First-principles data

According to DFT (PBEsol), CoFeB$_{2}$ [Imma] has a mean density of states in a window of roughly ±0.2 eV centred on E$_{F}$ of 0.611 states/eV per atom, a spin polarization near E$_{F}$ of -28.32 % and a largest on-site spin moment of 1.193 μB. At the r2SCAN meta-GGA level, BiIn$_{2}$LaSe$_{4}$ [P2/m] shows a lattice parameter along the a axis of 7.486 angstrom, a b of 4.328 angstrom, a c-axis length of 7.961 angstrom, a theoretical density of 6.063 g/cm3, a mean distance to the closest neighbouring atom of 3.061 angstrom and a conventional unit cell angle β of 108.4 degrees.